Q: What does r2SCAN give for an O atom (bonded to 2 In and 1 Zn; 2.86 Å from the defect) at interstitial H (charge -1; as H on metal; nearest metals Zn at 1.6 Å, Zn at 1.7 Å, Zn at 2.8 Å, Zn at 2.8 Å and Ga at 3.0 Å) in amorphous In-Ga-Zn oxide (In:Ga:Zn = 2:1:3) (remark: such values missed their lab check; a learned potential made the glass; usually not the lowest form at this charge)?
A: The ¹⁷O quadrupole coupling C_Q (eQV_zz/h) is 4.38 MHz and the electric field gradient asymmetry parameter is 0.52.

Task: estimate the HSE06 result for a Mg-for-Si substitution paired with a Mg-for-Si substitution in 4H-silicon carbide (on the hexagonal site of Si and the quasi-cubic site of Si, net spin 2 μB at charge 0 and 3 μB at charge -1, in a metastable form at charge -1) (remark: the spin is unsure; may be a broken-symmetry spin state).
Answer: configuration coordinate displacement ΔQ for the 0/-1 transition 0.71 amu^½ Å and largest atom displacement on changing charge state, 0/-1 0.06 Å

Task: estimate the r²SCAN ΔSCF result for an N atom (bonded to 5 Ti at 2.04 to 2.09 Å; 2.7 Å from the defect's centre; 2.2 Å into the electrode from the electrode's outer plane) at Si on Ti's site (0.5 Å outside the electrode's outer plane) in a stack of TiN(001)/monoclinic HfO2(010)/TiN(001) capacitor (remark: atoms' shifts narrowly missed their lab check; one small model of the interface; the stack has a lower, rebuilt form).
Answer: defect-induced shift in the N 1s binding energy of the same atom -0.47 eV

Task: estimate the transition-state theory on r²SCAN+rVV10 with RPBE's prefactor result for a single Ti atom adsorbed at a close-packed step of Ni(100) (remark: this method missed its lab check on barriers).
Answer: step-down hop rate per path at 25 °C 4e-09 s⁻¹, step-down hop rate per path at 100 °C 6.1e-05 s⁻¹, step-down hop rate per path at 250 °C 3.7 s⁻¹ and step-down hop rate per path at 400 °C 1600 s⁻¹